Computed values

## ordered ZnSnSb1.5As0.5 (C2), Ag incorporated on the Zn sublattice
the study of a defect (r2SCAN+rVV10, against HSE06's band edges) results
ΔH_f of the defect at E_F = E_VBM + E_g/2 in its most favorable growth limit: 0.64 eV
formation energy of the defect on its preferred site (Fermi level at midgap, most favourable chemical potentials): 0.64 eV

## SiB3 (Imma), Ga interstitial
the study of a defect (r2SCAN, against HSE06's band edges) results
ΔH_f of the defect at E_F = E_VBM + E_g/2 in its most favorable growth limit: 2.65 eV
interstitial formation energy at mid-gap (elemental reference): 2.65 eV

## La2O2(O2) (C2/m), Sr on La's site
the study of a defect (r2SCAN, against HSE06's band edges, with one trapped carrier's self-interaction removed) results
ΔH_f of the defect at E_F = E_VBM + E_g/2 in its most favorable growth limit: -0.87 eV
formation energy of the defect on its preferred site (Fermi level at midgap, most favourable chemical potentials): -0.87 eV

## Sb2Se2S (R-3m), Ge incorporated on the Sb sublattice
the study of a defect (r2SCAN+rVV10, against HSE06's band edges) results
ΔH_f of the defect at E_F = E_VBM + E_g/2 in its most favorable growth limit: 0.19 eV

## SiSe2 (P21/c), Pb incorporated on the Se sublattice
the study of a defect (r2SCAN+rVV10, against HSE06's band edges) results
ΔH_f of the defect at E_F = E_VBM + E_g/2 in its most favorable growth limit: 1.92 eV

## HgCu2SiS4 (Pmn21), Ni incorporated on the Cu sublattice
the study of a defect (r2SCAN, against HSE06's band edges) results
ΔH_f of the defect at E_F = E_VBM + E_g/2 in its most favorable growth limit: 0.65 eV

## rhombohedral AlBiO3, Ga interstitial
the study of a defect (r2SCAN, against HSE06's band edges, with one trapped carrier's self-interaction removed) results
ΔH_f of the defect at E_F = E_VBM + E_g/2 in its most favorable growth limit: 3.77 eV
interstitial formation energy at mid-gap (elemental reference): 1.65 eV

## Ge3Si (P-4m2), Fe on Ge's site
the study of a defect (r2SCAN, against HSE06's band edges) results
ΔH_f of the defect at E_F = E_VBM + E_g/2 in its most favorable growth limit: 2.90 eV
formation energy of the defect on its preferred site (Fermi level at midgap, most favourable chemical potentials): 2.90 eV